First-principles data

| Formula | System | Functional | Remark | Mixing energy relative to isostructural SiP and SiAs sheets [meV/atom] |
|---|---|---|---|---|
| Si3As2P | two-dimensional crystal | LDA | doubtful: it includes the strain energy of another functional's geometry | 5.538 |
| Si3AsP2 | two-dimensional crystal | LDA | doubtful: it includes the strain energy of another functional's geometry | 4.548 |